First-principles data

Calculations on Pb3HfZr2O9 (space group P3m1) with GGA-PBEsol yield a lowest optical phonon at the zone centre (negative if imaginary) of 29.26 cm⁻¹, a mean electronic relative permittivity of 5.992, a long-wavelength refractive index (mean over directions) of 2.448 and a birefringence (extraordinary less ordinary index) of -0.052.
With GGA-PBEsol, we obtain for AgHF2 (space group R-3m) a lowest optical phonon at the zone centre (negative if imaginary) of 106.9 cm⁻¹ and a mean electronic relative permittivity of 2.478.
With DFT-LDA, we obtain for ordered Mg0.5Zn0.5O (space group P3m1) (ε_biax = +3% in the (11-20) plane, all other strains zero) a lowest optical phonon at the zone centre (negative if imaginary) of 126.1 cm⁻¹.
With MACE-MPA-0 (machine-learned potential), we obtain for Pb2SnTiO6 (space group Pm) a lowest optical phonon at the zone centre (negative if imaginary) of -41.16 cm⁻¹.
Calculations on TiHfO4 (space group Pnc2) (on the lattice of SnHfO4) with GGA-PBEsol yield a lowest optical phonon at the zone centre (negative if imaginary) of 92.10 cm⁻¹, a mean electronic relative permittivity of 5.828 and a long-wavelength refractive index (mean over directions) of 2.414. When TiHfO4 (orthorhombic, Pbcn) is measured, the refractive index is 2.2 (film, at 550 nm, annealed, XPS Hf:Ti 0.38:0.62).
Calculations on α-Li3N (biaxial ε∥ = +0.5%, (0001) plane) with GGA-PBEsol yield a lowest optical phonon at the zone centre (negative if imaginary) of -88.05 cm⁻¹.
Calculations on Si3C (space group P-4m2) (biaxial ε∥ = +1.2%, (001) plane) with DFT-LDA yield a lowest optical phonon at the zone centre (negative if imaginary) of 192.7 cm⁻¹.
Calculations on a 2D sheet of GaI3 with GGA-PBE yield a lowest optical phonon at the zone centre (negative if imaginary) of 40.62 cm⁻¹.
Calculations on GeSi4C5 (space group P3m1) (on the lattice of SnSi4C5) with PET-OMAD-S (machine-learned potential) yield a lowest optical phonon at the zone centre (negative if imaginary) of 127.5 cm⁻¹.
Calculations on ZrHf2TiSe8 (space group C222) with MACE-MPA-0 (machine-learned potential) yield a lowest optical phonon at the zone centre (negative if imaginary) of -83.57 cm⁻¹.
Calculations on defect chalcopyrite CdGa2Te4 (space group I-4) with GGA-PBE yield a lowest optical phonon at the zone centre (negative if imaginary) of 49.62 cm⁻¹.
With GGA-PBE, we obtain for PbNbO3 (space group Pm-3m) a lowest optical phonon at the zone centre (negative if imaginary) of 35.33 cm⁻¹.
With PET-MAD-S 1.6 (machine-learned potential), we obtain for PbZnSeTe (space group P3m1) a lowest optical phonon at the zone centre (negative if imaginary) of 28.84 cm⁻¹.
Calculations on orthorhombic RuB2 (ε_[001] = -1%, uniaxial) with MACE-MPA-0 (machine-learned potential) yield a lowest optical phonon at the zone centre (negative if imaginary) of 150.3 cm⁻¹.
Calculations on Li2AsTaO6 (space group R3) with GGA-PBE yield a lowest optical phonon at the zone centre (negative if imaginary) of 118.9 cm⁻¹.
With r2SCAN+D3(BJ)-ATM, we obtain for InBNP (space group P3m1) a lowest optical phonon at the zone centre (negative if imaginary) of 135.0 cm⁻¹.
With GFN1-xTB (tight binding), we obtain for ordered InAs0.5P0.5 (space group P-4m2) a lowest optical phonon at the zone centre (negative if imaginary) of 33.30 cm⁻¹.
Calculations on CuSnZn2O4 (space group C2/m) with SevenNet-l3i5 (machine-learned potential) yield a lowest optical phonon at the zone centre (negative if imaginary) of 75.37 cm⁻¹.
Calculations on V4TaC5 (space group I4/mmm) with MACE-MPA-0 (machine-learned potential) yield a lowest optical phonon at the zone centre (negative if imaginary) of 106.2 cm⁻¹.
With GGA-PBE, we obtain for RbInZr2O6 (space group I-42m) (at 2 gigapascals) a lowest optical phonon at the zone centre (negative if imaginary) of -142.8 cm⁻¹.
Calculations on ferroelectric LiTaO3 (space group R3c) (ε_[11-20] = -0.75%, uniaxial) with r2SCAN meta-GGA yield a lowest optical phonon at the zone centre (negative if imaginary) of 145.4 cm⁻¹.
Calculations on TiCo2Pd (space group P4mm) with MACE-MPA-0 (machine-learned potential) yield a lowest optical phonon at the zone centre (negative if imaginary) of 102.6 cm⁻¹.
With PET-MAD-S 1.6 (machine-learned potential), we obtain for cubic ZrO2 (space group Fm-3m) a lowest optical phonon at the zone centre (negative if imaginary) of 245.5 cm⁻¹.
With PET-OMAD-S (machine-learned potential), we obtain for In2GaPSb2 (space group P3m1) a lowest optical phonon at the zone centre (negative if imaginary) of 34.62 cm⁻¹.